a single Hf adatom at a B step (with a triangular microfacet) of Ir(111); r2SCAN+rVV10 (remark: the program warned about an electronic state); distance to the nearest Ir atom at the step's foot 2.56 Å; adatom Bader charge at the step's foot 1.65 e; magnitude of the Hirshfeld spin moment at the step's foot 0.00 Bohr magnetons